First-principles data

r2SCAN+rVV10 run on Ag4Te3Se2 (space group C2/m) finished: interband ε2 (0.5 eV) = 34, interband ε2 (0.75 eV) = 22, interband ε2 (1 eV) = 19, interband ε2 (1.25 eV) = 14, interband ε2 (1.5 eV) = 12, interband ε2 (2 eV) = 14
r2SCAN run on Ga8NiY2 (space group P4/mmm) finished: interband ε2 (3 eV) = 16, interband ε2 (5 eV) = 6.6